DFT results

## (100)-oriented NbPd<sub>8</sub>Ti<sub>2</sub> surface [C2/m], d<sub>slab</sub> = 13.2 Å
LDA results
electronic density of states near the Fermi level (within about 0.2 eV): 0.709 states/eV per atom

## (001)-oriented Li<sub>2</sub>O surface [P4<sub>2</sub>/mnm], d<sub>slab</sub> = 10.7 Å
r2SCAN+D4 results
γ<sub>surf</sub>: 1.37 J/m^2

## GeHfMo [Pnma]
r2SCAN+D3(BJ) results
volume per atom: 16.9 Å^3/atom

## Cl<sub>6</sub>Cs<sub>2</sub>Mn [Fm-3m]
PBEsol+DMFT results
largest screened d-shell local moment in the paramagnetic phase: 3.235 Bohr magnetons
maximum short-time (τ = 0) d-shell moment: 3.446 Bohr magnetons

## BiK<sub>2</sub>Rb [Fm-3m], Ba<sub>Rb</sub>, site fraction 1/8
TASK results
remark: doubtful
net magnetic moment of the simulation cell (spin only): 1 Bohr magnetons

## NbMnRu2 [P4/mmm], Ti substituting for Mn, 1 in 8
PBEsol results
electronic density of states near the Fermi level (within about 0.4 eV): 0.634 states/eV per atom
spin polarization near E<sub>F</sub>: 27.59 %
net magnetic moment of the simulation cell (spin only): 27.06 Bohr magnetons
largest on-site spin moment: 3.457 Bohr magnetons

## BaNi3P2 [C2/m], (100) surface, 13.2 Å film
r²SCAN results
electronic density of states near the Fermi level (within about 0.2 eV): 0.687 states/eV per atom

## AlPt<sub>9</sub>Sn<sub>2</sub> [P4/mmm], Al<sub>Sn</sub><sup>0</sup>, 24 atoms per supercell, pure elements as reference
HSE06 results
remark: doubtful: it includes the strain energy of another functional's geometry
formation energy E<sub>f</sub>: -0.94 eV

## As<sub>6</sub>Ta<sub>5</sub>W [Amm2]
rVV10 results
remark: doubtful: it includes the strain energy of another functional's geometry
ΔE<sub>f</sub>: -0.19 eV/atom

## Fe<sub>3</sub>Ir [Pmmn]
PBEsol results
remark: doubtful
computed energy band gap: 0.00 eV

## (11-20)-oriented BiHSrZn surface [P3m1], d<sub>slab</sub> = 9.0 Å
HSE06 results
computed minimum direct band gap: 1.976 eV

## CoPtSe<sub>4</sub>, Se<sub>Co</sub><sup>0</sup> in a sheet, simulation box of 36 atoms
LDA results
remark: doubtful
vacuum work function: 5.51 eV